Computed values

At the r2SCAN level, Ti4PdZnGa10 (No. 123) shows a volume of 15.1 Å³ per atom.
According to r2SCAN, K3GaSiO5 (Pna21) has a volume of 15.9 Å³ per atom.